Calculated properties

When the (100) surface of Sc2Zr3CoNi4Sn5 (space group C2) is calculated with r²SCAN, the work function is 3.9 eV. When monoclinic Nd5NSe4(201) surface (space group C2/m) is calculated with r²SCAN, the work function is 2.5 eV. When the (10-13) surface of NdThNi4 (space group P6/mmm) (no spin) is calculated with GGA-PBEsol, the work function is 3.4 eV. When tetragonal CsCrTe(001) surface (space group P4/nmm) is calculated with r2SCAN+rVV10, the work function is 1.6 eV. When tetragonal Cu3AsS4(102) surface is calculated with r2SCAN+rVV10, the work function is 5.6 eV. When tetragonal ScNi3(001) surface (space group P-4m2) is calculated with r²SCAN, the work function is 4.5 eV. We ran r2SCAN+rVV10 on orthorhombic ThNi3(100) surface (space group Pmma) (treated as non-magnetic) and found that its work function is 3.5 eV. When orthorhombic Ni5PtN2(010) surface (space group Cmmm) is calculated with r²SCAN, the work function is 5.0 eV. We ran GGA-PBEsol on cubic Ti6InGa(210) surface (space group Pm-3) and found that its work function is 4.0 eV. When orthorhombic Mo2N3(010) surface (space group Cmcm) is calculated with GGA-PBEsol, the work function is 5.9 eV. We ran r²SCAN on tetragonal SrRh(001) surface (space group I41/amd) and found that its work function is 2.4 eV. When rhombohedral Y6Pt7Cu(3-2-12) surface (space group R-3) is calculated with r²SCAN, the work function is 3.5 eV. When orthorhombic Ac3P2S(001) surface (space group Immm) is calculated with r2SCAN+rVV10, the work function is 2.0 eV. We ran r²SCAN on the (111) surface of NiRh3 (space group Pm-3m) and found that its work function is 5.0 eV. When hexagonal WPd3(21-31) surface (space group P63/mmc) is calculated with r²SCAN, the work function is 4.3 eV. We ran r²SCAN on hexagonal In2Hf7N8(0001) surface (space group P-6m2) and found that its work function is 3.7 eV. We ran GGA-PBEsol on hexagonal NpPt3(10-10) surface (space group P63/mmc) and found that its work function is 5.0 eV. We ran r²SCAN on the (30-1) surface of GaHf6N3 (space group P21/m) and found that its work function is 4.0 eV. When rhombohedral Pt4Si(0001) surface (space group R-3m) is calculated with r²SCAN, the work function is 5.3 eV. When the (210) surface of PdAl (space group P213) is calculated with r²SCAN, the work function is 4.5 eV. When the (0001) surface of NiAl2Se (space group R-3m) (no spin) is calculated with r²SCAN, the work function is 6.6 eV. We ran r²SCAN on hexagonal WB4(10-11) surface (space group P63/mmc) and found that its work function is 5.1 eV. When orthorhombic PaTaC2(011) surface (space group Pnma) is calculated with r²SCAN, the work function is 2.6 eV. We ran r²SCAN on hexagonal Hf2TaW3(10-12) surface (space group P63/mmc) and found that its work function is 3.9 eV. We ran r²SCAN on rhombohedral Ti8Ga2C4Bi3(0001) surface (space group R3) and found that its work function is 4.4 eV. When rhombohedral Zr3WRe5(10-11) surface (space group R-3m) is calculated with r²SCAN, the work function is 3.6 eV. We ran r²SCAN on orthorhombic PdTeO4(010) surface (space group Cmmm) and found that its work function is 6.2 eV. We ran r²SCAN on the (01-12) surface of Tb4Zr2N5 (space group P-3m1) and found that its work function is 2.8 eV. We ran r2SCAN+rVV10 on the (110) surface of PbLaS (space group Pmmn) and found that its work function is 3.2 eV. When monoclinic AgPd7O12(10-1) surface (space group P2/m) is calculated with r2SCAN+U, the work function is 6.0 eV. When trigonal IrPt3Sb4(11-20) surface (space group P-3m1) is calculated with r²SCAN, the work function is 4.8 eV. We ran r²SCAN on orthorhombic Zr2Ge3(011) surface (space group Pmmn) and found that its work function is 4.3 eV.